Formula & Symmetry & Method & Result \\
\hline
FeCoRh4Ga2 & P4/mmm & r2SCAN & number of 4s electrons per gallium atom in filled states 1.2; normalized first moment of the occupied Ga 4s projected density of states about EF -7.42 eV; number of 4p electrons per gallium atom in filled states 2.3; normalized first moment of the occupied Ga 4p projected density of states about EF -4.03 eV \\
Mg4Ir2InSn & P-6m2 & r2SCAN & number of 5d electrons per iridium atom in filled states 8.5; normalized first moment of the occupied Ir 5d projected density of states about EF -2.42 eV; number of 5s electrons per indium atom in filled states 1.4; normalized first moment of the occupied In 5s projected density of states about EF -6.03 eV; number of 5p electrons per indium atom in filled states 2.8; normalized first moment of the occupied In 5p projected density of states about EF -2.99 eV \\
BaPtAs2 & Cmcm & r2SCAN & number of 4p electrons per arsenic atom in filled states 3.8; normalized first moment of the occupied As 4p projected density of states about EF -3.33 eV \\
C5H6N4O5 & P21/c & r2SCAN+rVV10 & number of 2p electrons per carbon atom in filled states 2.7; VBM-referenced center of mass of the occupied C 2p partial DOS -5.11 eV; number of 1s electrons per hydrogen atom in filled states 0.6; VBM-referenced center of mass of the occupied H 1s partial DOS -6.66 eV; number of 2p electrons per oxygen atom in filled states 4.5; VBM-referenced center of mass of the occupied O 2p partial DOS -3.14 eV \\
NbVIr2Sn2 & Pm & r2SCAN & number of 5s electrons per tin atom in filled states 1.4; VBM-referenced center of mass of the occupied Sn 5s partial DOS -7.82 eV; number of 5p electrons per tin atom in filled states 2.9; VBM-referenced center of mass of the occupied Sn 5p partial DOS -3.00 eV \\
Rb7AuO2I2 & Imm2 & r2SCAN+rVV10 & number of 4p electrons per rubidium atom in filled states 6.0; VBM-referenced center of mass of the occupied Rb 4p partial DOS -11.43 eV; number of 5d electrons per gold atom in filled states 10; VBM-referenced center of mass of the occupied Au 5d partial DOS -3.58 eV; number of 2p electrons per oxygen atom in filled states 5.4; VBM-referenced center of mass of the occupied O 2p partial DOS -0.28 eV \\
BaAg2SiTe2Se2 & C2 & r2SCAN+rVV10 & number of 4d electrons per silver atom in filled states 9.9; VBM-referenced center of mass of the occupied Ag 4d partial DOS -4.66 eV; number of 5p electrons per barium atom in filled states 6.0; VBM-referenced center of mass of the occupied Ba 5p partial DOS -14.20 eV; number of 3p electrons per silicon atom in filled states 2.4; number of 5s electrons per tellurium atom in filled states 1.8 \\
Sc2CrRh5B2 & P4/mbm & r2SCAN & number of 2p electrons per boron atom in filled states 2.5; normalized first moment of the occupied B 2p projected density of states about EF -4.52 eV \\
Hf2Zr4In3N3 & C2/c & r2SCAN & number of 5d electrons per hafnium atom in filled states 2.7; normalized first moment of the occupied Hf 5d projected density of states about EF -3.02 eV; number of 4d electrons per zirconium atom in filled states 2.8; normalized first moment of the occupied Zr 4d projected density of states about EF -2.76 eV; number of 5s electrons per indium atom in filled states 1.1; normalized first moment of the occupied In 5s projected density of states about EF -5.79 eV \\
BaSrCrO4 & P21/m & r2SCAN+U & number of 5p electrons per barium atom in filled states 5.9; VBM-referenced center of mass of the occupied Ba 5p partial DOS -12.34 eV; number of 3d electrons per chromium atom in filled states 4.0; VBM-referenced center of mass of the occupied Cr 3d partial DOS -3.61 eV; number of 2p electrons per oxygen atom in filled states 5.1; VBM-referenced center of mass of the occupied O 2p partial DOS -3.48 eV \\
YPdPtSn & F-43m & r2SCAN & number of 5s electrons per tin atom in filled states 1.4; normalized first moment of the occupied Sn 5s projected density of states about EF -8.03 eV; number of 5p electrons per tin atom in filled states 2.8; normalized first moment of the occupied Sn 5p projected density of states about EF -3.51 eV \\
VCuZn & I4mm & r2SCAN & number of 3d electrons per vanadium atom in filled states 4.1; normalized first moment of the occupied V 3d projected density of states about EF -1.49 eV; number of 3d electrons per copper atom in filled states 9.7; normalized first moment of the occupied Cu 3d projected density of states about EF -3.29 eV; number of 3d electrons per zinc atom in filled states 10; normalized first moment of the occupied Zn 3d projected density of states about EF -7.50 eV \\
SrMg6Sn6 & Immm & r2SCAN & number of 5s electrons per tin atom in filled states 1.7; normalized first moment of the occupied Sn 5s projected density of states about EF -7.31 eV; number of 5p electrons per tin atom in filled states 3.5; normalized first moment of the occupied Sn 5p projected density of states about EF -2.46 eV \\
V12CoGe3 & Pmmm & r2SCAN & number of 4p electrons per germanium atom in filled states 3.3; normalized first moment of the occupied Ge 4p projected density of states about EF -3.76 eV \\
copper metaborate CuB2O4 & - & r2SCAN & number of 3d electrons per copper atom in filled states 9.2; VBM-referenced center of mass of the occupied Cu 3d partial DOS -2.12 eV; number of 2p electrons per boron atom in filled states 1.0; VBM-referenced center of mass of the occupied B 2p partial DOS -6.40 eV; number of 2p electrons per oxygen atom in filled states 5.0; VBM-referenced center of mass of the occupied O 2p partial DOS -4.20 eV \\
La2PdAu2 & C2/m & r2SCAN & number of 5d electrons per lanthanum atom in filled states 2.1; normalized first moment of the occupied La 5d projected density of states about EF -2.48 eV; number of 4f electrons per lanthanum atom in filled states 0.2; normalized first moment of the occupied La 4f projected density of states about EF -2.47 eV; number of 4d electrons per palladium atom in filled states 9.3; normalized first moment of the occupied Pd 4d projected density of states about EF -3.15 eV \\